DFT results

| Compound | Space group | Functional | Result |
|---|---|---|---|
| KOH·H2O | P21/c | r2SCAN with spin–orbit coupling | energy separation of the spin-split valence bands 0.00 meV; α (VB spin splitting) 0.00 eV Å; conduction-band spin splitting 0.00 meV; conduction-band spin-splitting constant α 0.00 eV Å |
| Li3AlSb2 | Ibam, no. 72 | r2SCAN with spin–orbit coupling | energy separation of the spin-split valence bands 0.00 meV; α (VB spin splitting) 0.00 eV Å; conduction-band spin splitting 0.00 meV; conduction-band spin-splitting constant α 0.00 eV Å |
| BaAs2S4 | P1 | r2SCAN with spin–orbit coupling | energy separation of the spin-split valence bands 10 meV; conduction-band spin splitting 25 meV |
| Tl3HgCd2F9 | P-3m1, no. 164 | r2SCAN with spin–orbit coupling | energy separation of the spin-split valence bands 0.00 meV; α (VB spin splitting) 0.00 eV Å; conduction-band spin splitting 0.00 meV; conduction-band spin-splitting constant α 0.00 eV Å |
| C3H3O2N4I | P-1, no. 2 | r2SCAN with spin–orbit coupling | energy separation of the spin-split valence bands 0.00 meV; α (VB spin splitting) 0.00 eV Å; conduction-band spin splitting 0.00 meV; conduction-band spin-splitting constant α 0.00 eV Å |
| LiSc(CN2)2 | Pbcn, no. 60 | r2SCAN with spin–orbit coupling | energy separation of the spin-split valence bands 0.00 meV; α (VB spin splitting) 0.00 eV Å; conduction-band spin splitting 0.00 meV; conduction-band spin-splitting constant α 0.00 eV Å |
| GaTeSe2 | P1 | r2SCAN with spin–orbit coupling | energy separation of the spin-split valence bands 92 meV; conduction-band spin splitting 83 meV |
| Ba3Ag3InTe6 | Cmc21, no. 36 | r2SCAN with spin–orbit coupling | energy separation of the spin-split valence bands 0.00 meV; α (VB spin splitting) 0.14 eV Å; conduction-band spin splitting 0.00 meV; conduction-band spin-splitting constant α 0.24 eV Å |
| Cs2RbGaBr4 | Imma, no. 74 | r2SCAN with spin–orbit coupling | energy separation of the spin-split valence bands 0.00 meV; α (VB spin splitting) 0.00 eV Å; conduction-band spin splitting 0.00 meV; conduction-band spin-splitting constant α 0.00 eV Å |
| Rb5SbO5 | C2 | r2SCAN with spin–orbit coupling | energy separation of the spin-split valence bands 1 meV; conduction-band spin splitting 0.00 meV |
| La2SnSe4 | C2/m, no. 12 | r2SCAN with spin–orbit coupling | energy separation of the spin-split valence bands 0.00 meV; α (VB spin splitting) 0.00 eV Å; conduction-band spin splitting 0.00 meV; conduction-band spin-splitting constant α 0.00 eV Å |
| Rb3CuGe4 | Pmmn | r2SCAN with spin–orbit coupling | energy separation of the spin-split valence bands 0.00 meV; α (VB spin splitting) 0.00 eV Å; conduction-band spin splitting 0.00 meV; conduction-band spin-splitting constant α 0.00 eV Å |
| ScTeI | Pmmn, no. 59 | r2SCAN with spin–orbit coupling | energy separation of the spin-split valence bands 0.00 meV; α (VB spin splitting) 0.00 eV Å; conduction-band spin splitting 0.00 meV; conduction-band spin-splitting constant α 0.00 eV Å |
| La3LuBeS7 | P63 | r2SCAN with spin–orbit coupling | energy separation of the spin-split valence bands 28 meV; α (VB spin splitting) 0.34 eV Å; conduction-band spin splitting 0.00 meV |
| RbTiIO6 | P312, no. 149 | r2SCAN with spin–orbit coupling | energy separation of the spin-split valence bands 1 meV; conduction-band spin splitting 0.00 meV |
| Ba2Sr(BO3)2 | C2/m | r2SCAN with spin–orbit coupling | energy separation of the spin-split valence bands 0.00 meV; α (VB spin splitting) 0.00 eV Å; conduction-band spin splitting 0.00 meV; conduction-band spin-splitting constant α 0.00 eV Å |
| Sr2OBr2 | Ibam, no. 72 | r2SCAN with spin–orbit coupling | energy separation of the spin-split valence bands 0.00 meV; α (VB spin splitting) 0.00 eV Å; conduction-band spin splitting 0.00 meV; conduction-band spin-splitting constant α 0.00 eV Å |
| K2Ti(OH)6 | R-3 | r2SCAN with spin–orbit coupling | energy separation of the spin-split valence bands 0.00 meV; α (VB spin splitting) 0.00 eV Å; conduction-band spin splitting 0.00 meV; conduction-band spin-splitting constant α 0.00 eV Å |
| LiCuIn2S4 | I-4, no. 82 | r2SCAN with spin–orbit coupling | energy separation of the spin-split valence bands 0.00 meV; α (VB spin splitting) 0.09 eV Å; conduction-band spin splitting 0.00 meV |
| RbKPtP2 | Cmcm | r2SCAN with spin–orbit coupling | energy separation of the spin-split valence bands 0.00 meV; α (VB spin splitting) 0.00 eV Å; conduction-band spin splitting 0.00 meV; conduction-band spin-splitting constant α 0.00 eV Å |
| C10H2I2O2S2 | P21/c, no. 14 | r2SCAN with spin–orbit coupling | energy separation of the spin-split valence bands 0.00 meV; α (VB spin splitting) 0.00 eV Å; conduction-band spin splitting 0.00 meV; conduction-band spin-splitting constant α 0.00 eV Å |
| HgInSeCl | P3m1, no. 156 | r2SCAN with spin–orbit coupling | energy separation of the spin-split valence bands 8 meV; conduction-band spin splitting 8 meV; conduction-band spin-splitting constant α 0.38 eV Å |
| TlBe2(BO3)F2 | R32, no. 155 | r2SCAN with spin–orbit coupling | energy separation of the spin-split valence bands 2 meV; conduction-band spin splitting 0.00 meV |
| PtInF7 | P21/c | r2SCAN with spin–orbit coupling | energy separation of the spin-split valence bands 0.00 meV; α (VB spin splitting) 0.00 eV Å; conduction-band spin splitting 0.00 meV; conduction-band spin-splitting constant α 0.00 eV Å |